Ni5Fe (Cmmm, No. 65)
functional: MEAM (force field)
lowest zone-centre optic mode frequency (negative when imaginary): 170.3 cm-1

TaCoNiAl (F-43m)
functional: EAM (force field)
lowest zone-centre optic mode frequency (negative when imaginary): 181.2 cm-1

Ga2PdPtZr2 (P-6m2, No. 187)
functional: MACE-MPA-0 (machine-learned potential)
lowest zone-centre optic mode frequency (negative when imaginary): -31.98 cm-1

AgCuIn2Te4 (I-42m)
functional: DFT (PBEsol)
lowest zone-centre optic mode frequency (negative when imaginary): 36.70 cm-1